Q: What does GGA-PBEsol give for LaYCu$_{2}$O$_{4}$ (P$\bar{3}$m1, #164)?
A: The minimum optical phonon frequency ω$_{min}$ at the Γ point (imaginary modes negative) is 32.98 cm^-1, the direction-averaged optical dielectric constant is 5.038, the static refractive index n(0) averaged over directions is 2.245 and the optical birefringence (extraordinary minus ordinary) is -0.116.

Q: What does EAM (force field) give for Ti$_{3}$Mo$_{3}$PdAl (R3, #146)?
A: The minimum optical phonon frequency ω$_{min}$ at the Γ point (imaginary modes negative) is 114.7 cm^-1.